Task: estimate the DFT-PBEsol result for the titanium rhodium cobalt germanide TiRhCoGe (space group #160).
Answer: largest on-site spin moment 1.158 Bohr magnetons

Task: estimate the DFT-HSE06 result for MnBeSe2 (space group P-4m2) (spins 120° spiral).
Answer: largest on-site spin moment 4.417 Bohr magnetons and relative total energy (ferromagnetic start = 0) -80.71 meV per Mn atom

Q: What does DFT-r2SCAN give for BaCoC2O6 (space group #166) (ferromagnetic (10-11) planes stacked antiferromagnetically)?
A: The largest on-site spin moment is 2.656 Bohr magnetons and the energy relative to the ferromagnetically initialized state is -380.2 meV per Co atom.

Q: What does DFT-PBE give for the lutetium iron arsenide Lu2FeAs2 (space group #36)?
A: The largest on-site spin moment is 1.670 Bohr magnetons.